[PBEsol] NiAs-type TiSe, Ti-site Mg, substituted fraction x = 1/18: substitutional energy = 1.13 eV